First-principles data

- dehydrated a-SiO2 (strained, exposed Si sites, 1.4 free OH nm⁻²), surface Si atom (bonded to 4 O, and to O of the adsorbate; 1.5 Å below the adsorbate-free surface's top heavy atom) beside intact adsorbed SiMe3(OMe), adsorption density 0.69 nm⁻²: r2SCAN on r2SCAN+rVV10 geometries (remark: one small patch, and a learned potential made the glass; the surface is metastable, as it has a lower form) ground-state q_Bader(Si) 3.23 e, Bader charge on Si in the core-hole state, including the charge of the hole 3.35 e